Computed values

Formula & Space group & System & Theory & Remark & Result \\
\hline
germanium-I & - & nitrogen-vacancy complex, M_tot = 1 μ_B at q = 0, M_tot = 0 μ_B at q = -1 & HISS + one-dimensional multiphonon theory with HSE06 coupling & the spin is unsure; a lower electronic state was found; from an extrapolated curve; near or past the s-wave limit, so it only shows fast capture; such values missed their lab check badly, and real capture can be far faster & direct MPE hole capture cross section at 300 K (initial charge -1) 8.3e-14 cm² \\
step in which adsorbed MoBr2 and adsorbed H react to give adsorbed MoBr and adsorbed HBr on Mo(321) & - & - & harmonic transition-state theory on rev-vdW-DF2 & this method missed its lab check on barriers; the path may rise further; only an estimate, as no saddle converged & log10 of the forward rate coefficient in s⁻¹ per surface site at 200 °C, for unit coverages of the reactants -18.3; log10 of the forward rate coefficient in s⁻¹ per surface site at 300 °C, for unit coverages of the reactants -12.4; log10 of the forward rate coefficient in s⁻¹ per surface site at 400 °C, for unit coverages of the reactants -8.2; log10 of the site-normalized backward rate constant in s⁻¹ at unit coverages, 300 °C 8.4 \\
reaction CH4* → CH3* + H* on Si-terminated ZrSi2(021) (axes c < a < b) & - & - & rev-vdW-DF2 & - & C-H separation at the saddle point for the dissociating bond 1.66 angstrom; abs(ν_imag) at the TS, rigid slab 592 cm-1; net atomic Bader charges summed over the adsorbate in the transition state -0.72 e; change in forward activation energy on including zero-point energy -0.12 eV \\
gas-phase reaction MoF5(OtBu) → MoF5 + OtBu & - & - & a collision-limit estimate on CCSD(T)//PBE0-D3(BJ) & not checked against measurements & log10 of an upper bound on the high-pressure rate constant in s⁻¹ at 200 °C -12.8; log10 of an upper bound on the high-pressure rate constant in s⁻¹ at 300 °C -7.2; log10 of an upper bound on the high-pressure rate constant in s⁻¹ at 400 °C -3.3 \\
the gas-phase dissociation Pt(OAc)2 → Pt(OAc) + OAc & - & - & B2GP-PLYP-D3(BJ)//ωB97X-D3(BJ) & not checked against measurements & bond dissociation energy (BDE) at 0 K 4.80 eV \\
amorphous mixed oxide of indium, gallium and zinc in the atomic proportions 3:2:1 & - & In atom (bonded to 4 O; 2.67 Å from the defect) at interstitial H (charge -1; as H on metal; nearest metals Ga at 1.6 Å, In at 2.5 Å, In at 2.7 Å, Ga at 3.2 Å and Ga at 3.3 Å) & r²SCAN & not checked against measurements; a learned potential made the glass; usually not the lowest form at this charge; includes a lasting rearrangement of the glass; without the cell's charged background, about 0.2 eV higher per unit of positive charge; with the core hole its sign may differ & In 1s binding energy shift in the initial-state approximation, relative to the In mean in the pristine film 0.20 eV; change in the atom's initial-state In 1s binding energy on introducing the defect 0.11 eV \\
H interstitial in amorphous In-Ga-Zn-O (In:Ga:Zn = 3:1:1) & - & - & HSE & a learned potential made the glass; not checked against measurements; in r2SCAN it would probably ionise first at some sites & site-to-site variation (standard deviation) of the lowest single-step migration energy, H moving among metals at charge -1 0.30 eV \\
ZnO & P63mc & Al on Zn's site at the inversion domain boundary of the type IDB* on (10-10), charge +1 & HSE06 on r²SCAN geometries & not checked against measurements & ΔE_seg (site adjacent to the fault plane, nearest position, negative = segregation favored) 0.031 eV; ΔE_seg (most favorable site near the fault, negative = segregation favored) -0.117 eV \\
ZrO2 & Pca21 & interstitial Pd & r²SCAN with HSE06 band edges & a lower state may be missing; such peaks were too low in GaN & PL peak position for radiative hole capture by the 0 charge state 1.38 eV \\
unpassivated Ru(0001) surface & - & reaction SiH4 → SiH3* + H* (dissociative adsorption), 1.01 nm² supercell & r²SCAN+rVV10 & this method missed its lab check on barriers; a lower path may exist; no saddle was found & activation barrier from the start of the path 0.00 eV \\
amorphous Al2O3 with 7.2×10¹⁴ OH/cm² & - & Mo(CO)6 adsorbed on a full inhibitor layer of isopropanol (bound by iPrOH + OH* → C3H7O* + H2O; 3.6 per nm²), less one molecule per cell,, surface cell area 1.11 nm² & r²SCAN+rVV10 & one patch of a glass that a learned potential made; the slab has a lower form & shortest oxygen–hydrogen distance, from the molecule to the surface 2.11 angstrom; vertical distance of the precursor's Mo above the undisturbed layer's highest heavy atom 0.9 angstrom; total Bader charge of the adsorbed molecule -0.04 e \\
bare (001) surface of C54-TiSi2 & - & Ta atom (in C8H24N4Ta; bonded to 4 N, and to 2 Si of the surface) of reacted Ta(NMe2)5 (split into C8H24N4Ta (on Si and Ti) and C2H6N (on Ti)), adsorption density 0.64 nm⁻² & PBEsol ΔSCF on r²SCAN+rVV10 geometries & not checked against measurements; the thin slab distorts; the surface is metastable, as it has a lower form; other products may be lower; less sure for a transition metal in a compound & core-level Ta 4f7/2 binding-energy shift (relative to Ta bonded to 5 N in gaseous Ta(NMe2)5, after adding the adsorbate-free surface's work function) -1.69 eV \\
strontium-doped ZrO2, antipolar orthorhombic phase (Pbca), 6.25% of cation sites doped, 3.12% of oxygen sites vacant as compensation & - & zero pressure, one Zr30Sr2O62 SQS & GGA-PBEsol & not checked against measurements & shortest edge length of the pseudo-cubic unit cell 5.058 angstrom; median of the three pseudocubic lattice parameters 5.148 angstrom; longest pseudocubic lattice constant 5.228 angstrom \\
second intermediate in the aqueous cleavage of the Ge-H bond of Ge(GeH3)F2-H (a cluster model of germanium) by HF2⁻ & - & 3 further explicit waters, etchant at 1 mol/L, associative path; at this point: adduct & B3LYP-D4/C-PCM & - & d(Ge–H) for the bond to the leaving group 1.539 angstrom \\
dissociative attachment of a free electron to NiClBr (gas phase, products NiBr⁻ and Cl) & - & - & B2GP-PLYP-D3(BJ)//ωB97X-D3(BJ) & not checked against measurements; a ground state's spin is unsure; an electronic state is unsure & thermochemical threshold Eth(0 K) 2.55 eV \\
YNiB4 & #139 & r2SCAN-optimized geometry & r²SCAN + Boltzmann transport with a constant mean free path & this method missed its lab check; a component's sign depends on the scattering that is assumed & ordinary low-field Hall coefficient RH for B ∥ a at 295 K (negative for electrons) -1.56 ×10⁻¹⁰ m³/C; weak-field ordinary Hall constant at 295 K for a c-axis field (positive if hole-like) -9.82 ×10⁻¹⁰ m³/C; directional mean of the ordinary Hall coefficient for ωcτ ≪ 1 at 295 K (RH < 0 for electrons) -4.32 ×10⁻¹⁰ m³/C \\
clean Ge(001)-(2×1) & - & reaction Si (second layer) + Ge (top layer) → Si (top layer) + Ge (second layer) (direct exchange between the top two layers; the two bonded atoms swap places directly, with no adatom or vacancy to help), 2.56 nm² supercell & HSE06-D3(BJ)//r²SCAN+rVV10 & not checked against measurements & ΔE‡ 1.86 eV; reverse activation energy 1.56 eV \\
hafnium dioxide & #29 & nitrogen on the oxygen site, 4a site, nearest neighbours 3 Hf + 1 O, d_avg = 2.21 Å & r²SCAN & - & Q_Bader(N), q = +5 0.37 e; Q_Bader(N), q = +4 0.05 e; Q_Bader(N), q = +3 -0.28 e; Q_Bader(N), q = +2 -0.53 e; Q_Bader(N), q = 0 -1.30 e; Q_Bader(N), q = -1 -1.71 e \\
rearranged variant of OH/a-InGaZnO4 after 0.9 Br-for-OH substitutions per nm² & - & reaction OH(surface) + 1/2 Br2(g) → Br(surface) + 1/2 O2(g) + 1/2 H2(g), 1.16 nm² supercell & HSE06//r²SCAN+rVV10 & not checked against measurements; one patch of a glass that a learned potential made & average ΔE of reaction over the coverage range from zero to the present coverage 0.95 eV \\
(110)-oriented silicon with hydrogen surface termination outside the reaction site & - & band of the Si-H stretch of SiH bonded to three Si (2 modes per cell) at the reacting site before the step SiH3Cl(g) → SiH3* + Cl* (at two bonded surface atoms (bare Si and bare Si)), 1.3 nm² surface cell & rev-vdW-DF2 & not checked against measurements & IR intensity per cell with the field normal to the surface 18 km/mol \\
glassy TiSi2O6 & - & one H2 molecule & PBE0-D3(BJ) on r²SCAN+rVV10 geometries & not checked against measurements; a learned potential made the glass; in some cells counted from a lower form of the glass & ΔE_sol (free gas → lowest-energy site, negative if exothermic, median over 5 cells) -0.17 eV \\
capacitor stack at 0 V (film: wurtzite Al0.75Sc0.25N (0001), both electrodes: Ti-terminated TiB2 (0001)) & - & thickness 8 cation layers, zigzag-chain ordering of the minority cation, TiB2 in the AlB2 structure strained to the film's in-plane lattice, single domain, abrupt interfaces & RPBE on r²SCAN+rVV10 geometries & the same calculation in r2SCAN+rVV10 missed its lab check; the electrode is strained by up to 6.8%; includes any change in the interface's bonding & n-type SBH difference between polarization states (away from minus toward the electrode) -0.41 eV \\
formation of the neutral complex [Co(C2O4)(H2O)4] from [Co(H2O)6]²⁺ and C2O4²⁻ with release of 2 H2O in aqueous solution & - & ligand, in any protonation state: oxalate & ωB97M-V/C-PCM//B3LYP-D4 with no outer waters & the same calculation in ωB97M-V/SMD missed its lab check & log10 of the stability constant at 25 °C 20.3 \\
an isolated pair of neutral B and Sn atoms & - & lowest electronic state found, the interaction energy over the bare nuclei's repulsion & scalar-relativistic r²SCAN & not checked against measurements & screening function at an interatomic distance of 0.9 Å 0.0180; screening function at an interatomic distance of 1 Å 0.0129; screening function at an interatomic distance of 1.1 Å 0.00932; screening function at an interatomic distance of 1.2 Å 0.00658; screening function at an interatomic distance of 1.3 Å 0.00447; screening function at an interatomic distance of 1.4 Å 0.00282 \\